Q: What does HSE06 give for the Cu–In complex (Cu_{Zn}–In_{Zn}) in wurtzite ZnO (charge +1, spin 1/2, about C1 symmetry, nucleus: Zn with 4 O at 1.94 to 2.00 Å, 3.34 Å from the atom with the most spin) (remark: the isotropic part lacks core polarization)?
A: The isotropic ⁶⁷Zn hyperfine coupling a is -1.82 MHz and the axial ⁶⁷Zn hyperfine coupling b (A∥ = a + 2b) is 0.17 MHz.